Computed values

Compound & Symmetry & Method & Result \\
\hline
LaYMg$_6$ & R-3m, #166 & DFT-r2SCAN & average Bader charge of La 0.52 e; average Bader charge of Y 0.90 e; average Bader charge of Mg -0.24 e \\
Ag2MnGeS4 & I-42m & DFT-r2SCAN & average Bader charge of Ag 0.44 e; average Bader charge of Mn 1.24 e; average Bader charge of Ge 1.43 e; average Bader charge of S -0.89 e \\
Ba2ZnSbN & P21/m & r2SCAN+rVV10 & average Bader charge of Ba 1.34 e; average Bader charge of Zn 0.33 e; average Bader charge of Sb -1.30 e; average Bader charge of N -1.70 e \\
Ca$_3$Ta$_3$NbN$_8$ & R-3m, #166 & DFT-r2SCAN & average Bader charge of Ca 1.42 e; average Bader charge of Ta 2.45 e; average Bader charge of Nb 2.31 e; average Bader charge of N -1.74 e \\
SrAg2GaGe & Imm2 & DFT-r2SCAN & average Bader charge of Sr 1.41 e; average Bader charge of Ag -0.41 e; average Bader charge of Ga 0.04 e; average Bader charge of Ge -0.64 e \\
HgBr & I4/mmm, #139 & r2SCAN+rVV10 & average Bader charge of Hg 0.45 e; average Bader charge of Br -0.45 e \\
Zr$_2$NiSn & P2$_1$/m, #11 & DFT-r2SCAN & average Bader charge of Zr 1.43 e; average Bader charge of Ni -1.58 e; average Bader charge of Sn -1.28 e \\
Co3Zn5 & Fmmm & DFT-r2SCAN & average Bader charge of Co -0.12 e; average Bader charge of Zn 0.07 e \\
C$_{18}$H$_{34}$MnN$_4$O$_{14}$ & P-1, #2 & r2SCAN+rVV10 & average Bader charge of N -1.36 e; average Bader charge of H 0.35 e; average Bader charge of Mn 1.60 e; average Bader charge of C 0.55 e; average Bader charge of O -1.29 e \\
AuAmBr$_6$ & C2/m, #12 & r2SCAN+rVV10 & average Bader charge of Au 0.55 e; average Bader charge of Am 1.86 e; average Bader charge of Br -0.40 e \\
SrCaSi & P-62m, #189 & DFT-r2SCAN & average Bader charge of Sr 1.30 e; average Bader charge of Ca 1.28 e; average Bader charge of Si -2.58 e \\
PbEu2S3 & P-3m1 & r2SCAN+rVV10 & average Bader charge of Pb 1.05 e; average Bader charge of Eu 1.48 e; average Bader charge of S -1.34 e \\
C$_{17}$H$_{13}$NO & P-1, #2 & r2SCAN+rVV10 & average Bader charge of C 0.08 e; average Bader charge of H 0.09 e; average Bader charge of O -1.26 e; average Bader charge of N -1.36 e \\
YNi$_2$CuGa$_4$ & R-3m, #166 & DFT-r2SCAN & average Bader charge of Y 1.66 e; average Bader charge of Ni -0.53 e; average Bader charge of Cu -0.15 e; average Bader charge of Ga -0.11 e \\
HoAl$_2$ & Fd-3m, #227 & DFT-r2SCAN & average Bader charge of Ho 1.26 e; average Bader charge of Al -0.63 e \\
K$_2$PrBr$_5$ & Pnma, #62 & r2SCAN+rVV10 & average Bader charge of K 0.85 e; average Bader charge of Pr 2.06 e; average Bader charge of Br -0.75 e \\
V$_4$C$_3$S & P6$_3$/mmc, #194 & DFT-r2SCAN & average Bader charge of V 1.53 e; average Bader charge of C -1.67 e; average Bader charge of S -1.11 e \\
Rb$_2$AlNp$_3$O$_{12}$ & C2/m, #12 & r2SCAN+U & average Bader charge of Rb 0.92 e; average Bader charge of Al 2.60 e; average Bader charge of Np 2.91 e; average Bader charge of O -1.10 e \\
Sm$_2$O$_3$ & Ia-3, #206 & DFT-r2SCAN & average Bader charge of Sm 2.16 e; average Bader charge of O -1.44 e \\
BaNdInO$_4$ & P2$_1$/c, #14 & DFT-r2SCAN & average Bader charge of Ba 1.56 e; average Bader charge of Nd 2.13 e; average Bader charge of In 1.92 e; average Bader charge of O -1.40 e \\
Y$_2$Pt$_3$Al$_4$Si & P-4m2, #115 & DFT-r2SCAN & average Bader charge of Y 1.78 e; average Bader charge of Pt -3.21 e; average Bader charge of Al 1.84 e; average Bader charge of Si -1.28 e \\
Y$_2$NiPd & P2$_1$/m, #11 & DFT-r2SCAN & average Bader charge of Y 1.57 e; average Bader charge of Ni -1.41 e; average Bader charge of Pd -1.73 e \\
Li$_3$Sc$_2$HfS$_6$ & C2/m, #12 & DFT-r2SCAN & average Bader charge of Li 0.91 e; average Bader charge of Sc 1.80 e; average Bader charge of Hf 2.17 e; average Bader charge of S -1.42 e \\
C$_{19}$H$_{15}$NO$_5$ & P-1, #2 & r2SCAN+rVV10 & average Bader charge of C 0.32 e; average Bader charge of H 0.08 e; average Bader charge of O -1.19 e; average Bader charge of N -1.34 e \\
TiIrGe & Pnma, #62 & DFT-r2SCAN & average Bader charge of Ti 1.49 e; average Bader charge of Ir -1.33 e; average Bader charge of Ge -0.16 e \\
Zr$_4$TaIn$_3$ & I4/mmm, #139 & DFT-r2SCAN & average Bader charge of Zr 0.98 e; average Bader charge of Ta -0.93 e; average Bader charge of In -1.00 e \\
YV$_2$Ga$_4$ & I4/mmm, #139 & DFT-r2SCAN & average Bader charge of Y 1.57 e; average Bader charge of V 0.66 e; average Bader charge of Ga -0.72 e \\
K$_4$CrO$_4$ & P-1, #2 & r2SCAN+U & average Bader charge of K 0.82 e; average Bader charge of Cr 1.91 e; average Bader charge of O -1.30 e \\
3R-AgGaO$_2$ & - & DFT-r2SCAN & average Bader charge of Ag 0.52 e; average Bader charge of Ga 1.99 e; average Bader charge of O -1.26 e \\
Dy$_2$Sb$_5$ & P2$_1$/m, #11 & r2SCAN+rVV10 & average Bader charge of Dy 1.56 e; average Bader charge of Sb -0.63 e \\
WMoRh$_2$ & Pmm2, #25 & DFT-r2SCAN & average Bader charge of W 0.69 e; average Bader charge of Mo 0.68 e; average Bader charge of Rh -0.68 e \\
ScPd$_5$Ga$_2$ & I4/mmm, #139 & DFT-r2SCAN & average Bader charge of Sc 1.67 e; average Bader charge of Pd -0.58 e; average Bader charge of Ga 0.61 e \\